Simulation summary

Q: What does PBEsol give for CaHfSb (P4/nmm)?
A: The resistivity times mean free path, ρλ (in the basal plane) is 20.47 10⁻¹⁶ Ω m², the resistivity times mean free path, ρλ (along c) is 316.5 10⁻¹⁶ Ω m², the Poisson's ratio (Hill average) is 0.263, the longitudinal speed of sound in a polycrystal is 3.982 km/s, the transverse speed of sound in a polycrystal is 2.259 km/s and the elastic Debye temperature is 254.4 K.

Task: estimate the HSE06 result for TiAuZnSi (Pmmm).
Answer: computed band gap 0.00 eV

Q: What does r2SCAN give for InAlGa₂TeSe₃ (Cm) (+1.6% biaxial strain in the (100) plane, other dimensions held)?
A: The computed smallest direct gap is 0.914 eV.

Task: estimate the optB88-vdW result for ZrNbTi2Ge2 (I4mm).
Answer: density of states within about 0.4 eV of the Fermi level 0.771 states/eV per atom

Task: estimate the MS-PBEl result for MgHfSe3 (R-3).
Answer: electron effective mass 0.92 m_e

Q: What does r2SCAN+D3(BJ)-ATM give for InGa2P2As (P1) (remark: doubtful: it includes the strain energy of another functional's geometry)?
A: The energy of mixing from Ga3P2As and In3P2As in the C222 structure is 16.85 meV/atom.

Task: estimate the HISS result for ZrPt₂S₅Se (P3m1) (on the lattice of TiPt2S5Se).
Answer: computed smallest direct gap 2.050 eV

Q: What does SevenNet-0 (machine-learned potential) give for ScPdGa (Cmcm)?
A: The volume is 17.7 Å³/atom.

Q: What does r2SCAN give for Zn₃MoN₄ (I4̄2m)?
A: The lowest optical phonon at the zone centre (negative if imaginary) is 147.1 cm⁻¹.

Task: estimate the HSE06 result for Ba₂AuCu₂ (R3̄m) (remark: doubtful).
Answer: density of states within about 0.2 eV of the Fermi level 0.566 states/eV per atom

Task: estimate the r2SCAN result for Rb₂AuF (R3̄m).
Answer: static dielectric constant 6.9

Q: What does r2SCAN give for Ba₂Ca₂Au₄AsP₃ (Cm)?
A: The mean distance from As to its 3 nearest neighbours is 2.599 Å and the mean distance from P to its 3 nearest neighbours is 2.511 Å.